| crystal | space group | case | functional | remark | result |
|---|---|---|---|---|---|
| amorphous SiO2 with 4.1 OH/nm² | - | reaction [C8H11O2Si]* + Mo(CO)6 → [C8H11O2Si]Mo(CO)5* + CO at a full inhibitor layer of trimethoxy(phenyl)silane (bound by SiPh(OMe)3 + H* → SiC8H11O2* + CH4O; 2.1 per nm²), less one molecule per cell,, 1.45 nm² cell, gas at 10 Pa | transition-state theory on HSE06-D3(BJ)//r2SCAN+rVV10 | not checked against measurements; one patch of a glass that a learned potential made; the reference layer relaxed to a lower form; the slab has a lower form; with estimated vibrations | log10 of the rate constant of the reaction from the adsorbed state in s⁻¹ (250 °C) -5.2 |
| aqueous cleavage of the Si-N bond of Si(OSi(OH)3)(OH)2-NHSiH3 (a cluster model of nitride with silica on it) by HF2⁻ | - | 3 further explicit waters, etchant at 1 mol/L, an alternative to the lowest path found, associative path | LC-ωPBE-D3(BJ)/SMD//B3LYP-D4 | this method missed its lab check; ωB97M-V's Si-N barriers are far below those from measured etch rates | Gibbs energy barrier at 25 °C (largest rise from the reactants or any minimum reached first) 48.6 kJ/mol |
| amorphous HfO2 with 6.7 OH per nm² | - | reaction MoOF4 → MoOF3* + F*, 1.19 nm² cell | optB88-vdW//r2SCAN+rVV10 | not checked against measurements; one patch of a glass that a learned potential made; other bonds change too | reaction energy (from the separated reactants to the adsorbed products) -2.07 eV |
| scission of a free CF2ClCF2Cl molecule yielding two separate CF2Cl fragments | - | parent molecule: 1,2-dichlorotetrafluoroethane | CCSD(T)//ωB97X-D3(BJ) | not checked against measurements | bond dissociation energy at 0 K 3.84 eV |
| charge-compensated Nb-doped polar orthorhombic ZrO2 (Pca2_1) with Nb on 12.5% and vacancies on 3.12% of the cation sites | - | stress-free, one quasi-random Zr27Nb4O64 cell, lowest unconstrained path found for polarization reversal in 32 formula units | HSE06 on r2SCAN+rVV10 geometries | not checked against measurements | switching barrier 24.4 meV per formula unit |
| adsorbed WOF3 on W(110) | - | - | r2SCAN+rVV10//rev-vdW-DF2 | the same calculation in rev-vdW-DF2 missed its lab check | adsorption energy (negative if bound) -5.04 eV; formation energy (against W(s), HF(g), H2O(g) and H2(g)) -4.94 eV |
| interstitial hydrogen near the interface between amorphous SiO2 and the underlying amorphous InGaZnO4 | - | 0.3 Å into the amorphous SiO2 from interface 2, bonded to 1 O at charge +1, bonded to 1 In + 1 Zn at charge -1 | TASK | one site in one model; one charge is only metastable; the H stays a proton, with its electrons on the stack's own atoms; a charge may be bound only by the small cell; its depth differs with its charge; the same calculation in HSE06 missed its lab check | transition level above valence band of amorphous InGaZnO4 (+1/0) 3.15 eV |
| NiAl | Pm-3m | hafnium incorporated on the nickel sublattice (HfNi) | RPBE | not checked against measurements | formation energy relative to that of Hf's most stable site (extreme Ni-rich limit, where a native defect costs no energy) 2.78 eV; formation energy relative to that of Hf's most stable site (extreme Al-rich limit, where a native defect costs no energy) 0.96 eV; formation energy relative to that of Hf's most stable site (chemical potentials midway between their two extremes) 1.87 eV |
| PtSi | Pnma | free-standing (010) slab, 0.54 nm thick,, 3 atomic layers | RPBE on rescaled r2SCAN geometries | - | density of states at the Fermi level 0.348 states/(eV atom) |
| tetragonal Al3Zr | - | r2SCAN structure | DFT-r2SCAN | - | ballistic conductance per area (across the (001) plane) 0.292 ×10¹⁵ S/m²; ballistic conductance per area (across the (100) plane) 0.432 ×10¹⁵ S/m²; ballistic conductance per area (across the (110) plane) 0.430 ×10¹⁵ S/m²; ballistic conductance per area (across the (101) plane) 0.430 ×10¹⁵ S/m²; ballistic conductance per area (across the (111) plane) 0.427 ×10¹⁵ S/m² |
| the gas-phase dissociative electron attachment e⁻ + HfMe2 → HfMe + CH3⁻ | - | - | CCSD(T)//ωB97X-D3(BJ) | not checked against measurements; the spin-orbit correction may lower a closed shell slightly too much | thermochemical threshold energy at 0 K 2.99 eV |
| zinc-blende SiGe | F-43m | Cu on Si's site, an ordered alloy, charge 0, spin 1/2, about Cs symmetry, nucleus: Si with 4 Ge at 2.40 to 2.41 Å, 5.99 Å from the atom with the most spin | DD-PBE0 on HSE06 geometries | not the lowest state that a search found; not HSE06's ground state; probably depends on the cell's size; a mean over unlike nuclei or directions; sensitive to the k-mesh; rough, as it's sensitive to the k-mesh; the isotropic part lacks core polarization | isotropic ²⁹Si hyperfine coupling a -19.3 MHz; axial ²⁹Si hyperfine coupling b (A∥ = a + 2b) -5.28 MHz |
| single Co atom on free-standing graphene with a six-atom vacancy (one ring removed) whose 6 edge atoms are substituted by N | - | - | rev-vdW-DF2 on r2SCAN+rVV10 geometries | the same calculation in r2SCAN+rVV10 missed its lab check | binding energy (at its deepest site, against the free atom, positive if bound) 4.30 eV; energy relative to an adatom on the pristine sheet (at its deepest site) -3.52 eV |
| alpha-Al2O3 | R-3c | carbon incorporated on the aluminum sublattice neighboring an aluminum vacancy defect (CAl–VAl), charge +3, spin 5/2, about C1 symmetry, nucleus: Al with 6 O at 1.83 to 2.00 Å, 1.98 Å from the atom with the most spin | PBEsol on HSE06 geometries | - | quadrupole coupling eQVzz/h of ²⁷Al 4.96 MHz; net spin on the atom (in its Voronoi cell) -0.012 electrons |
| wz-GaN with a cation-site Lu concentration of 8.33% | - | (0001) film at +3% biaxial strain, one quasi-random Ga44Lu4N48 cell, uniform polarization reversal through the layered hexagonal structure | r2SCAN+rVV10 | - | mean travel of the anions relative to the cations 1.148 Å; effective charge of an anion over its travel -3.09 e |
| Si(100)(2×1)-Br, one Br atop each dimer atom | - | etch step Br2(g) → Br (held as an anion, near the surface but with no covalent bond to it) + Br (on its neighbour Si and the site's own Si), with the surface's Si-Si (the named bond) parted (the first reaction of Br2 near the Si-Si back bond of (*Si)2SiBr2; once the site has reacted with 1 Br2), 1.18 nm² cell | r2SCAN+rVV10 | this method missed its lab check on barriers; another bond may react more easily; includes the strain of a crowded layer; one ligand starts as a bridge to another atom | activation barrier (from the adsorbed state) 1.70 eV; transition-state energy (relative to the separated reactants) 1.36 eV; reverse barrier 0.54 eV; overall barrier (largest rise from any state to a later one) 1.70 eV |
| Co(0001) with 4.8 F per nm² on its terrace | - | etch step *CoF + *F → CoF2(g) (the Co is an adatom, and takes F from the terrace), 0.84 nm² cell | rev-vdW-DF2//r2SCAN+rVV10 | not checked against measurements; the initial surface has a lower form; the open-shell product is less sure | reaction energy (to the separated products) 2.51 eV |
| β-Si3N4 | P63/m | Ge on Si's site, neutral, 1e20 defects/cm³, averaged over directions | HSE06 (partly with r2SCAN force constants) + T-matrix and Boltzmann transport | the same calculation in r2SCAN missed its lab check; this method makes the pure crystal's conductivity far too high | lattice thermal conductivity at 300 K (with only the defect's mass change) 123 W/(m K); lattice thermal conductivity at 300 K (with only the defect's force-constant change) 177 W/(m K) |
| ligand redistribution WCl5(g) + Zn(C2H5)2(g) → W(C2H5)Cl4(g) + Zn(C2H5)Cl(g) | - | - | ωB97M-V//ωB97X-D3(BJ) | not checked against measurements; strong spin-orbit coupling is left out | reaction enthalpy at 298 K -89.1 kJ/mol; Gibbs energy of reaction at 100 °C and 1 bar -89.7 kJ/mol; Gibbs energy of reaction at 200 °C and 1 bar -90.3 kJ/mol; Gibbs energy of reaction at 300 °C and 1 bar -91.0 kJ/mol; Gibbs energy of reaction at 400 °C and 1 bar -91.8 kJ/mol |
| gas-phase reaction GeCl4 + HF → GeFCl3 + HCl | - | - | r2SCAN-D4//PBE0-D3(BJ) | not checked against measurements; the barrier from the reactants' complex may be much higher | activation enthalpy at 298 K (one step, from separated reactants) 94.2 kJ/mol |
| AuAl2 | Fm-3m | O trapped at a vacancy of Al, O next to 3 Al, one Au atom moved from its own site to a site of Al | DFT-r2SCAN | not checked against measurements | binding energy of interstitial O to the vacancy (positive if they attract, without zero-point energy) 0.94 eV; binding energy of interstitial O to the vacancy (positive if they attract, with zero-point energy) 0.94 eV |
| the gas-phase dissociation HCOOMe⁺ → CH2OCHO + H⁺ | - | parent molecule: methyl formate | ωB97M-V//ωB97X-D3(BJ) | not checked against measurements | dissociation energy at 0 K 7.00 eV |
| the reaction CH3CH* → CH2CH* + H* on Ni/Si-terminated NiSi(111) | - | - | RPBE//rev-vdW-DF2 | - | activation barrier from the adsorbed reactant 1.42 eV |
| Mo(CO)6/SiCl4/H2 thermal ALD of MoSi2 (dosed in that order) on Si-terminated t-MoSi2(112) (t = tetragonal) | - | doses: 10 Pa for 2 s then 100 Pa for 10 s then 100 Pa for 10 s, with 5 s purges | a mean-field microkinetic model on RPBE//rev-vdW-DF2 (worse than guessing on published processes) | this model missed its lab check; the model has no sink for the precursor's carbon, so any that stays limits growth; no growth of MoSi2; that may be false, as this functional puts deposition too far uphill | net Mo growth per cycle (400 °C) 0.00 atoms/nm²; net Si growth per cycle (400 °C) 0.00 atoms/nm² |
| gas-phase electron-impact dissociative ionization e + ICN → CN⁺ + I + 2e | - | parent molecule: cyanogen iodide | r2SCAN-D4//ωB97X-D3(BJ) | - | thermochemical threshold energy at 0 K 17.23 eV |
| Se-substituted SnO2 (P42/mnm, O-site dopant fraction x = 2.08%, N_Se = 1.1×10²¹ cm⁻³) | - | periodic array of neutral dopants, at the undoped r2SCAN lattice, site symmetry m, no spin-orbit coupling | LAK on r2SCAN geometries | not checked against measurements; another form is close in energy, and other methods may prefer it | theoretical mean energy of the Se p level in the gap (above the valence band edge) 0.65 eV; theoretical bottom of the Se p level in the gap (above the valence band edge) 0.63 eV; theoretical top of the Se p level in the gap (above the valence band edge) 0.68 eV; filling of the Se p level in the gap 100 %; share on Se of the Se p level in the gap 45 % |
| near-interfacial V_O defect with one N atom added, a-Al2O3 on a-In3GaZn2O8 | - | 6.7 Å into the amorphous In3GaZn2O8 from interface 2 | DFT-HSE06 | one site in one model | net spin moment (charge state 0) 1 μB; length of the N atom's shortest bond, to In (charge state 0) 2.121 Å; intrinsic atomic orbital (IAO) charge of the N atom (charge state 0) -0.75 e; largest Hirshfeld spin of one atom, on N (charge state 0) 0.56 μB |
| ruthenium–silver neutral-atom pair in isolation | - | lowest electronic state found, spin-unrestricted | scalar-relativistic r2SCAN | - | expectation value of S² (1.4 Å apart) 3.76; expectation value of S² (1.5 Å apart) 3.76; expectation value of S² (1.6 Å apart) 3.76; expectation value of S² (1.8 Å apart) 3.79; expectation value of S² (2 Å apart) 3.80; expectation value of S² (2.2 Å apart) 3.80 |
| zinc- and titanium-codoped wurtzite Al0.67Sc0.33N, with 4.17% and 4.17% of cation sites occupied, respectively | - | stress-free, one quasi-random Al28Sc16Ti2Zn2N48 cell, uniform polarization reversal through the layered hexagonal structure | DFT-r2SCAN | not checked against measurements; probably an upper bound | switching barrier 68.4 meV per formula unit |
| reaction Ti(N(CH3)2)2CpN* + H* → Ti(N(CH3)2)CpN* + HN(CH3)2* on N/Ti-terminated TiN(100) | - | - | rev-vdW-DF2 | - | Ti-N distance in the transition state (breaking bond) 2.88 Å; N-H distance in the transition state (forming bond) 1.42 Å; magnitude of the transition state's imaginary frequency (rigid slab) 992 cm-1; net Bader charge on the adsorbate in the transition state -0.79 e; zero-point correction to the forward barrier 0.02 eV |
| Cl on S's site beside Cl on S's site across the layer in free-standing monolayer 2H-MoS2 | - | - | r2SCAN+rVV10 | - | most stable charge with Fermi level in mid gap 1 e |
| second transition state for cleavage of the Si–Ge bond in the SiGe cluster model SiH(GeH3)(SiH3)-GeH3 by OH⁻ in water | - | 3 further explicit waters, etchant at 1 mol/L, direct path with no adduct; at this point: H transfer | B3LYP-D4/C-PCM | - | Si-Ge distance (bond to the leaving group) 4.074 Å; magnitude of the imaginary frequency 1353 cm-1 |